Formula, Space group, System, Functional, Result
Al₂As₂Ga₄NP₃, Pm, -, PET-MAD-S 1.6 (machine-learned potential), formation energy -0.5 eV per atom
Sr5Ag2In, Fmmm, "La substituting for Sr (9-fold site), 1 in 20", r²SCAN, substitution energy 0.3 eV
(11-20)-oriented BiCsSTe surface, R3m, 10.9 Å film, r²SCAN, surface energy 0.3 J/m²
(001)-oriented Ca₂Sr₅ surface, C2/c, 10.6 Å film, SOGGA, work function 2.5 eV
CdKNaPbS₄, C2, -, r²SCAN, onset of strong absorption (10 per μm) 2.226 eV; reflectance at 589 nm 24.45 %; refractive index at 589 nm 2.943; extinction coefficient at 589 nm 0.185; refractive index at 193 nm 2.016; extinction coefficient at 193 nm 1.415
(010)-oriented LaO₄Y surface, Cm, 7.9 Å film, r²SCAN+D3(BJ), ionization energy 4.1 eV
Ir₂RhW, Amm2, -, vdW-DF3-opt2, density of states within about 0.4 eV of the Fermi level 0.632 states/eV per atom
BiSSc₂, R-3m, "Cl_{S} defect, 1 in 7", r²SCAN, lattice constant a 3.930 Å; lattice constant c 19.89 Å; mean distance from the doped site to its 6 nearest neighbours 2.888 Å; change in volume per atom 1.007 %